DFT results

rhombohedral BiTiPb₂Se₆ (R3̄), under biaxial strain of -3% in the (0001) plane, other dimensions fixed; HSE06 hybrid DFT; density of states within about 0.2 eV of the Fermi energy 0.343 states/eV per atom
Ca3PdGa3Ge2 (P-62m), +2% biaxial strain in the (0001) plane; LAK; density of states within about 0.2 eV of the Fermi energy 0.283 states/eV per atom
Zr4CrN5 (R-3m), +1.2% uniaxial strain along [0001]; TASK; density of states within about 0.2 eV of the Fermi energy 0.303 states/eV per atom; spin polarization near the Fermi level -5.05 %; maximum local spin moment 2.753 μB
monoclinic PtNi₃Co₄ (P2/m); DFT (PBEsol); density of states within about 0.2 eV of the Fermi energy 1.130 states/eV per atom; spin polarization near the Fermi level -68.48 %; maximum local spin moment 1.752 μB
cubic SnMn₇ (Fm3̄m); DFT (PBEsol) (remark: doubtful); density of states within about 0.2 eV of the Fermi energy 1.204 states/eV per atom; spin polarization near the Fermi level 9.84 %; maximum local spin moment 2.207 μB
orthorhombic AuTa (Cmme); OFR2; density of states within about 0.2 eV of the Fermi energy 0.690 states/eV per atom; average Fermi velocity 4.879 10⁵ m/s
triclinic Al₅Ni₄ (P1̄); HSE12s+SOC; density of states within about 0.2 eV of the Fermi energy 0.235 states/eV per atom
CdAsP (C2); r2SCAN meta-GGA; density of states within about 0.2 eV of the Fermi energy 0.293 states/eV per atom
MgAu2CoC (P4/mmm); LDA+SOC; density of states within about 0.2 eV of the Fermi energy 0.677 states/eV per atom; maximum local spin moment 0.711 μB; magnitude of the largest atomic orbital magnetic moment 0.065 μB
rhombohedral AlB₄Sb₃As₂ (R3m); DFT (PBEsol) (remark: doubtful: the cell's symmetry or starting geometry may have kept it from a lower structure); density of states within about 0.2 eV of the Fermi energy 0.278 states/eV per atom
tetragonal Pd₄OsSc₅ (P4/mmm); HISS; density of states within about 0.2 eV of the Fermi energy 0.405 states/eV per atom
trigonal Pd₃TeSSe₄ (P3m1), biaxially strained by +1.5% in the (0001) plane; rev-vdW-DF2; density of states within about 0.2 eV of the Fermi energy 0.449 states/eV per atom; strain energy 3.578 meV per atom; average in-plane normal stress (+ tensile, − compressive) 1.880 GPa
monoclinic TiHf₂Te₆ (C2/m); r2SCAN+D3(BJ); density of states within about 0.2 eV of the Fermi energy 0.262 states/eV per atom
monoclinic NbZrS₄ (P2/m); rVV10; density of states within about 0.2 eV of the Fermi energy 0.450 states/eV per atom
orthorhombic Ce₄Pt₃GeIn₂ (Amm2); r2SCAN meta-GGA (remark: doubtful: the average over energy may be far from the value at the Fermi level itself, and can even change the other way); density of states within about 0.2 eV of the Fermi energy 1.499 states/eV per atom
Pd2CuSn (Fm-3m); TPSS; density of states within about 0.2 eV of the Fermi energy 0.390 states/eV per atom; average Fermi velocity 9.035 10⁵ m/s
tetragonal FeHf₃ (P4/mmm); MS0; density of states within about 0.2 eV of the Fermi energy 0.962 states/eV per atom; average Fermi velocity 3.433 10⁵ m/s; spin polarization near the Fermi level 7.31 %; maximum local spin moment 1.102 μB; energy per atom referenced to the Cmcm structure -40.41 meV per atom
orthorhombic Cr₂TaBC (Pmc2₁), in the unit cell of TaMo₂BC; DFT-LDA; density of states within about 0.2 eV of the Fermi energy 0.949 states/eV per atom; maximum local spin moment 0.000 μB; spin polarization near the Fermi level 0.78 %
monoclinic MoTa (C2/m); optPBE-vdW; density of states within about 0.2 eV of the Fermi energy 0.642 states/eV per atom
tetragonal Co₈MoV (P4/m); r2SCAN+SOC (remark: doubtful); density of states within about 0.2 eV of the Fermi energy 0.722 states/eV per atom; maximum local spin moment 1.714 μB; magnitude of the largest atomic orbital magnetic moment 0.067 μB
orthorhombic GaAgNi₄ (Cmmm); optB88-vdW; density of states within about 0.2 eV of the Fermi energy 1.215 states/eV per atom
tetragonal Zn₄NiPt₅ (P4/mmm); DFT-LDA; density of states within about 0.2 eV of the Fermi energy 0.600 states/eV per atom; spin polarization near the Fermi level -33.88 %; maximum local spin moment 0.550 μB
rhombohedral MoZrCN (R3m), at 6 GPa; DFT-LDA; density of states within about 0.2 eV of the Fermi energy 0.368 states/eV per atom; average Fermi velocity 5.057 10⁵ m/s
TaNb4W5 (P4/mmm); DFT-LDA; density of states within about 0.2 eV of the Fermi energy 0.645 states/eV per atom
TaIr3Al2 (P4/mmm); DFT (PBEsol); density of states within about 0.2 eV of the Fermi energy 0.270 states/eV per atom; shear modulus (VRH average) 141.7 GPa; modulus of elasticity (Hill average) 361.0 GPa; elastic stiffness coefficient c11 465.5 GPa; elastic stiffness coefficient c12 146.8 GPa; elastic stiffness coefficient c13 191.2 GPa
tetragonal Hg₅Ta (P4/mmm); DFT (PBEsol); density of states within about 0.2 eV of the Fermi energy 0.613 states/eV per atom
tetragonal ZnCuAgGeTe₄ (I4̄), biaxially strained by -2% in the (001) plane; DFT (PBEsol); density of states within about 0.2 eV of the Fermi energy 0.115 states/eV per atom; strain energy 4.078 meV per atom; average in-plane normal stress (+ tensile, − compressive) -1.168 GPa
Mo3Pt3Co2 (Pmm2); DFT (PBEsol); density of states within about 0.2 eV of the Fermi energy 0.986 states/eV per atom; spin polarization near the Fermi level -20.19 %; maximum local spin moment 1.399 μB
hexagonal CuNiLa₂Ge₂ (P6̄m2), biaxially strained by -1% in the (0001) plane; DFT (PBEsol); density of states within about 0.2 eV of the Fermi energy 0.529 states/eV per atom; strain energy 2.113 meV per atom; average in-plane normal stress (+ tensile, − compressive) -1.821 GPa
Mg2AgO6Br (R3), on the lattice of Mg2AgO6I; EV93; density of states within about 0.2 eV of the Fermi energy 0.923 states/eV per atom
orthorhombic CrAsSiO (Pmma); HSE06 hybrid DFT; density of states within about 0.2 eV of the Fermi energy 0.220 states/eV per atom; spin polarization near the Fermi level 29.80 %; maximum local spin moment 3.333 μB
rhombohedral Ga₃Ni₄In (R3̄m); r2SCAN meta-GGA; density of states within about 0.2 eV of the Fermi energy 0.430 states/eV per atom